DFT results

Compound & Space group & Method & Result \\
\hline
H5BNCl & Cmc21 & r2SCAN+rVV10 & energy of formation -0.5 eV per atom \\
KIrS2 & R-3m & PBE & volume 20 Å³ per atom \\